{"formula": "GeSi2O6", "sg": "C222", "case": "+2% biaxial strain in the (100) plane, other dimensions held", "xc": "DFT (PBEsol)", "remark": "doubtful", "shortest distance from Ge to its first shell of neighbours [Å]": 1.762, "longest distance from Ge to its first shell of neighbours [Å]": 1.762}
{"formula": "PdPt3Ge2Si2", "sg": "Pm", "xc": "r2SCAN meta-GGA", "shortest distance from Ge to its first shell of neighbours [Å]": 2.482, "longest distance from Ge to its first shell of neighbours [Å]": 2.957}